Calculated properties

clean Co(0001), surface Co atom (bonded to 9 Co, and to O of the adsorbate; 0.2 Å above the adsorbate-free surface's top heavy atom) beside intact adsorbed BuOH, surface coverage 1.19 nm⁻²; r2SCAN ΔSCF on r2SCAN+rVV10 geometries (remark: its lab check passed, but had no case like this; its calibration, in a metal, may not carry over; about the mean of a spin-split line); Co 2p3/2 binding energy (referenced to the Fermi level, calibrated to one measured line) 778.31 eV